Computed values

r²SCAN run on ZnRu2Se4S in Pca21 finished: magnetic moment = 0.00 Bohr magnetons per atom
r2SCAN+rVV10 run on half-Heusler TaCoSn finished: magnetic moment = 0.00 Bohr magnetons per atom